formula & space group & method & energy relative to the composition-weighted average of InSb and InBi in their F-43m forms [meV per atom] \\
\hline
BiIn$_{2}$Sb & P-4m2, tetragonal & PET-OMat-S (machine-learned potential) & 1.234 \\